Calculated properties

compound; system; theory; remark; result
amorphous HfO2 film with Ti3AlC(001) top and bottom electrodes; "interstitial O (1.2 Å outside the electrode's outer plane; nearest its centre are O at 0.0 Å, Al at 1.8 Å and Hf at 2.0 Å) in a stack"; PBEsol on r²SCAN geometries; "atoms' shifts narrowly missed their lab check; one small model of the interface; includes a wider rearrangement of the stack; the stack's own moments are left out"; "change in initial-state O 1s binding energy caused by the defect at one atom 3.7 Å from its centre 0.22 eV; initial-state contribution to the defect-induced Ti 2p binding-energy shift ΔE_B, averaged over 2 atoms at a distance of 3.8 Å from the defect center -0.04 eV; change in initial-state O 1s binding energy caused by the defect at one atom 3.9 Å from its centre 0.46 eV"
o-phase Hf0.5Zr0.5O2(100) on an amorphous Al2O3 layer; "interstitial O (charge +2; spin moment 2 μB; 0.6 Å into the amorphous Al2O3 from the interface; nearest its centre are O at 0.0 Å, O at 1.2 Å and O at 2.2 Å) in a stack"; PBEsol on HSE06 geometries; "atoms' shifts narrowly missed their lab check; one small model of the interface; the alloy is an ordered stand-in; a lower structure may be missing"; "change in initial-state O 1s binding energy caused by the defect at one atom 1.2 Å from its centre 5.35 eV; change in initial-state O 1s binding energy caused by the defect at one atom 2.2 Å from its centre 0.73 eV; change in initial-state Al 2p binding energy caused by the defect at one atom 2.2 Å from its centre 0.44 eV; change in initial-state O 1s binding energy caused by the defect at one atom 2.4 Å from its centre 0.53 eV; change in initial-state O 1s binding energy caused by the defect at one atom 2.5 Å from its centre 0.24 eV; change in initial-state O 1s binding energy caused by the defect at one atom 2.6 Å from its centre 0.34 eV"
SiO2 on Si(111); "O dangling bond (backed by one Si) (charge 0; spin moment 1 μB; 4.2 Å into the amorphous SiO2 from the interface; nearest its centre are O at 0.0 Å, Si at 1.6 Å and Si at 1.6 Å) in a stack"; PBEsol on HSE06 geometries; "atoms' shifts narrowly missed their lab check; one small model of the interface; atoms move off their sites; the defect has rebonded away from its first site"; "change in initial-state O 1s binding energy caused by the defect at one atom 2.8 Å from its centre 0.14 eV; change in initial-state O 1s binding energy caused by the defect at one atom 3.3 Å from its centre 0.04 eV; change in initial-state Si 2p binding energy caused by the defect at one atom 3.4 Å from its centre 0.01 eV; change in initial-state Si 2p binding energy caused by the defect at one atom 3.8 Å from its centre -0.01 eV; change in initial-state O 1s binding energy caused by the defect at one atom 3.8 Å from its centre -0.07 eV; change in initial-state O 1s binding energy caused by the defect at one atom 3.9 Å from its centre 0.04 eV"
SiO2 on InGaZnO4 (both amorphous); "O vacancy with added F (charge +1; 6.4 Å into the amorphous InGaZnO4 from the interface; nearest its centre are F at 0.0 Å, Ga at 1.9 Å and In at 2.2 Å) in a stack"; PBEsol on HSE06 geometries; "atoms' shifts narrowly missed their lab check; one small model of the interface"; "defect-induced O 1s BE shift without final-state effects (one atom 2.9 Å from the defect center, 2nd highest signed value of the 3 site types there) 0.29 eV; defect-induced initial-state O 1s binding-energy shift for one atom 2.9 Å from the defect center (highest value among 3 site types at that distance) 0.38 eV; initial-state contribution to the defect-induced O 1s binding-energy shift ΔE_B, averaged over 2 atoms at a distance of 3.1 Å from the defect center 0.22 eV; change in initial-state Ga 2p binding energy caused by the defect at one atom 3.2 Å from its centre 0.16 eV; change in initial-state Zn 2p binding energy caused by the defect at one atom 3.2 Å from its centre 0.18 eV; change in initial-state O 1s binding energy caused by the defect at one atom 3.3 Å from its centre 0.30 eV"
polar-face SiO2/4H-SiC interface model 3; "Si dangling bond (backed by three C) with P in place of the Si (charge +1; spin moment 1 μB; 0.8 Å into the 4H-SiC from the interface at the Si face (0001) of 4H-SiC; nearest its centre are P at 0.0 Å, C at 1.8 Å and C at 1.8 Å) in a stack"; PBEsol on HSE06 geometries; "atoms' shifts narrowly missed their lab check; one small model of the interface"; "change in initial-state O 1s binding energy caused by the defect at one atom 3.4 Å from its centre 0.50 eV; initial-state contribution to the defect-induced C 1s binding-energy shift ΔE_B, averaged over 2 atoms at a distance of 3.5 Å from the defect center 0.47 eV"
Si4O5N2/Si(001) interface; "O vacancy with added H (charge +1; 0.1 Å into the Si from the interface; nearest its centre are Si at 0.9 Å, H at 1.0 Å and Si at 2.1 Å) in a stack"; PBEsol on HSE06 geometries; "atoms' shifts narrowly missed their lab check; one small model of the interface"; "initial-state contribution to the defect-induced O 1s binding-energy shift ΔE_B of an individual atom 3.0 Å from the defect center (algebraically higher of 2 distinct shifts at that distance) 0.36 eV; change in initial-state Si 2p binding energy caused by the defect at one atom 3.3 Å from its centre 0.37 eV; change in initial-state O 1s binding energy caused by the defect at one atom 3.4 Å from its centre 0.65 eV; change in initial-state N 1s binding energy caused by the defect at one atom 3.4 Å from its centre 0.31 eV; change in initial-state Si 2p binding energy caused by the defect at one atom 3.6 Å from its centre 0.84 eV; change in initial-state N 1s binding energy caused by the defect at one atom 3.7 Å from its centre 0.44 eV"
amorphous HfO2 on monolayer WS2; "O dangling bond (backed by two Hf) (charge -1; 1.2 Å into the amorphous HfO2 from the interface; nearest its centre are O at 0.0 Å, Hf at 2.0 Å and Hf at 2.0 Å) in a stack"; PBEsol on HSE06+D3(BJ) geometries; "atoms' shifts narrowly missed their lab check; one small model of the interface"; "change in initial-state O 1s binding energy caused by the defect at one atom 2.8 Å from its centre -0.30 eV; change in initial-state S 2p binding energy caused by the defect at one atom 3.0 Å from its centre -0.33 eV; initial-state contribution to the defect-induced O 1s binding-energy shift ΔE_B, averaged over 2 atoms at a distance of 3.1 Å from the defect center -0.27 eV; change in initial-state S 2p binding energy caused by the defect at one atom 3.5 Å from its centre -0.19 eV; change in initial-state S 2p binding energy caused by the defect at one atom 3.6 Å from its centre -0.15 eV; change in initial-state Hf 4f binding energy caused by the defect at one atom 3.6 Å from its centre -0.21 eV"
Al2O3 on Al0.25Ga0.75N(0001); "interstitial H (charge -1; 3.4 Å into the amorphous Al2O3 from the interface at the Ga face (0001) of Al0.25Ga0.75N; nearest its centre are H at 0.0 Å, Al at 1.6 Å and Al at 1.7 Å) in a stack"; PBEsol on HSE06 geometries; "atoms' shifts narrowly missed their lab check; one small model of the interface; the glass has partly ordered"; change in initial-state O 1s binding energy caused by the defect at one atom 3.2 Å from its centre -0.21 eV
orthorhombic Hf0.5Zr0.5O2 sandwiched between two TiN(111) electrodes; "Al on Zr's site (2.8 Å into the orthorhombic Hf0.5Zr0.5O2 from the electrode's outer plane that the polarization points towards; nearest its centre are Al at 0.0 Å, O at 1.8 Å and O at 1.9 Å) in a stack"; PBEsol on r²SCAN geometries; "atoms' shifts narrowly missed their lab check; one small model of the interface; the stack's own moments are left out"; "change in initial-state O 1s binding energy caused by the defect at one atom 1.8 Å from its centre -0.28 eV; defect-induced O 1s BE shift without final-state effects (one atom 1.9 Å from the defect center, lower signed value of the 2 site types there) -0.27 eV; initial-state contribution to the defect-induced O 1s binding-energy shift ΔE_B of an individual atom 1.9 Å from the defect center (algebraically higher of 2 distinct shifts at that distance) -0.12 eV; change in initial-state O 1s binding energy caused by the defect at one atom 2.6 Å from its centre -0.26 eV; change in initial-state O 1s binding energy caused by the defect at one atom 2.8 Å from its centre -0.59 eV; change in initial-state Ti 2p binding energy caused by the defect at one atom 2.9 Å from its centre 0.24 eV"
(0001) GaN capped with Al2O3; "O vacancy with added H (charge +3; 2.7 Å into the amorphous Al2O3 from the interface at the Ga face (0001) of GaN; nearest its centre are H at 0.0 Å, O at 1.0 Å and Al at 2.3 Å) in a stack"; PBEsol on HSE06 geometries; "atoms' shifts narrowly missed their lab check; one small model of the interface; the glass has partly ordered; includes a wider rearrangement of the stack; atoms move off their sites; the passivant doesn't stay bonded at the defect"; "initial-state contribution to the defect-induced O 1s binding-energy shift ΔE_B of an individual atom 2.7 Å from the defect center (algebraically higher of 2 distinct shifts at that distance) 1.15 eV; defect-induced O 1s BE shift without final-state effects (one atom 2.9 Å from the defect center, lower signed value of the 2 site types there) 1.18 eV; initial-state contribution to the defect-induced O 1s binding-energy shift ΔE_B of an individual atom 2.9 Å from the defect center (algebraically higher of 2 distinct shifts at that distance) 1.56 eV; change in initial-state Al 2p binding energy caused by the defect at one atom 2.9 Å from its centre 1.10 eV; change in initial-state Al 2p binding energy caused by the defect at one atom 3.0 Å from its centre 0.97 eV; initial-state contribution to the defect-induced Al 2p binding-energy shift ΔE_B, averaged over 2 atoms 3.2 Å from the defect center (algebraically lower of 2 distinct shifts at that distance) 0.81 eV"